At the GGA-PBE level, Pb2HfTiO6 (P4mm) shows a volume of 14 Å³ per atom.